| compound | space group | case | method | remark | result | observed |
|---|---|---|---|---|---|---|
| mercuric telluride | P63/mmc | - | AM05 | doubtful: it relaxed to a cell whose proportions differ from the given one's by over 8% | ΔHf -0.03 eV per atom | HgTe (F-43m): formation enthalpy = -33.9 kJ/mol (298 K) |
| Ta2Mn3Al | P4/mmm | - | rMS-RPBEl | - | DOS within ~0.2 eV of EF 0.665 states/eV per atom; spin polarisation of the electronic states near the Fermi level -75.42 %; maximum local spin moment 1.032 μB | - |
| C4H5N3O5 | P-1 | -3.6% isotropic strain within the (001) plane | HSE06+D3(BJ) | - | calculated energy gap 3.88 eV | - |
| HfTa2C | Cmmm | Cmmm ordered phase, 67% dissimilar pairs | DFT (PBEsol) | - | V/N 15.7 Å^3/atom | - |
| SnSiFe6Ge4 | P6/mmm | - | MACE-MPA-0 (machine-learned potential) | - | V/N 14.7 Å^3/atom | - |
| CoMo2Si2 | C2/m | in the CoTi2Si2 lattice | DFT (PBEsol) | - | DOS within ~0.2 eV of EF 0.893 states/eV per atom | - |
| CaAs4 | P21/c | - | DFT-LDA | - | hole eff. mass (directional harmonic avg.) 0.564 m_0 | - |
| Nb3Ru4Al | R-3m | - | DFT (PBEsol) | doubtful: the average over energy may be far from the value at the Fermi level itself, and can even change the other way | DOS within ~0.2 eV of EF 0.910 states/eV per atom | - |
| Pd2GaPb3 | Fmm2 | - | r2SCAN meta-GGA | without LO-TO splitting | highest Γ-point phonon frequency 157 1/cm | - |
| V2Co | I4/mcm | - | HSE06 hybrid DFT | - | lowest zone-centre optic mode frequency (negative when imaginary) 143.2 1/cm | - |
| CaPAsO6 | P312 | - | SevenNet-0 (machine-learned potential) | - | B0 126 GPa | - |
| CoTi2VO6 | R3 | - | r2SCAN meta-GGA | - | maximum local spin moment 2.560 μB | - |